1. bare Mo(110) slab, surface Mo atom (bonded to H and 10 Mo; level with the adsorbate-free surface's top heavy atom; one of 2 alike) beside reacted H2O (split into OH (on Mo) and H (on Mo)), at a coverage of 0.89/nm²: r2SCAN on r2SCAN+rVV10 geometries (remark: other products may be lower) ground-state q_Bader(Mo) 0.09 e, q_Bader(Mo) with the core hole (hole charge included) -0.34 e, spread of the Mo 3d5/2 initial-state shifts across like atoms (highest minus lowest) 0.08 eV